First-principles data

Within LDA, the point defect $\mathrm{Mo_{V}}$ in Cu$_{3}$VS$_{4}$ (space group #121) (1 out of 4) (remark: doubtful: it includes the strain energy of another functional's geometry) is found to have a ΔE$_{sub}$ of 1.34 eV.
A neutral Se vacancy (site 1 of 4) in RbCrSnSe4 (space group Pm) (28-atom cell, from the pure elements) was studied in PET-OMat-S (machine-learned potential) (remark: doubtful: the cells may differ in a second way, such as a distortion that only some of them made, so their differences needn't come from the stated change), where its energy of formation equals 1.12 eV.
The point defect $\mathrm{V_{La}}^{0}$ in LaSc$_{3}$O$_{6}$ (space group #146) (40-atom supercell) was studied in HISS, where its theoretical max. energy gap near E$_{F}$ equals 3.756 eV, its theoretical energy separation between the highest filled and lowest empty states equals 2.829 eV, its net μ$_{spin}$ per cell equals 3 Bohr magnetons and its maximum local spin moment equals 0.812 Bohr magnetons.
BaRuIrGe$_{2}$(100) (space group #119) (17.1 Å thick film) was studied in HSE06 (remark: doubtful: it includes the strain energy of another functional's geometry), where its surface energy equals 1.48 J m-2.
Pd$_{2}$Co$_{2}$Ni$_{2}$Si$_{3}$ (space group #38) was studied in SOGGA, where its density of states within about 0.4 eV of the Fermi energy equals 0.771 states/eV per atom.
Within HSE06, zinc-blende gallium(III) nitride (space group #216) is found to have a theoretical max. energy gap near E$_{F}$ of 3.009 eV and a theoretical energy separation between the highest filled and lowest empty states of 3.009 eV. In experiments on it, the band gap is 3.23 eV (cubic, 300 K).
Within r2SCAN+SOC, ScPt$_{2}$In(110) (space group #123) (12.1 Å thick film) is found to have a surface energy of 0.94 J m-2.
Within r2SCAN, the point defect $\mathrm{In_{Mo}}$ in D019 MoIr$_{3}$ (1 out of 6) is found to have a ΔE$_{sub}$ of 1.01 eV.
The point defect $\mathrm{Fe_{Ti}}$ (site 2 of 2) in D024 TiPd$_{3}$ (1 out of 12) was studied in r2SCAN+rVV10, where its ΔE$_{sub}$ equals 1.74 eV.
Cu3Au3Ag2In6Sn2 (space group Fmm2) was studied in optB88-vdW (remark: doubtful: it includes the strain energy of another functional's geometry), where its enthalpy of formation equals -0.04 eV per atom.
Within HISS+SOC, the (100) surface of Li4CuNBr2 (space group Immm) (7.3 Å film) is found to have an E$_{vac}$ − E$_{VBM}$ of 4.52 eV.
The (010) surface of MgZn3SSe3 (space group Cm) (4.0 Å film) was studied in HSE06, where its EA equals 2.90 eV.
Within rMS-RPBEl, Rb$_{2}$Hg$_{2}$SnI$_{4}$(101) (space group #139) (18.8 Å thick film) is found to have an E$_{vac}$ − E$_{VBM}$ of 4.35 eV.
Within r2SCAN, the point defect $\mathrm{V_{Ti}}^{0}$ (site 3 of 3) in ZrTi$_{2}$N$_{3}$ (space group #164) (relative to the pure elements, supercell of 48 atoms) is found to have an energy of formation of 3.52 eV.
Within HSE06, Sr substituting for Ba in Ba6ZrO8 (space group I4/mmm) (1 in 12) is found to have a theoretical max. energy gap near E$_{F}$ of 4.061 eV and a theoretical energy separation between the highest filled and lowest empty states of 4.061 eV.
The point defect $\mathrm{Pb_{Sn}}$ in Sc$_{2}$Pd$_{2}$Sn (space group #127) (1 out of 6) was studied in PET-OMat-S (machine-learned potential), where its ΔE$_{sub}$ equals 0.54 eV.